DFT results

K3OCl (Pnma)
functional: r²SCAN+rVV10
C44: 9.8 GPa
C55: 13.0 GPa
C66: 11.2 GPa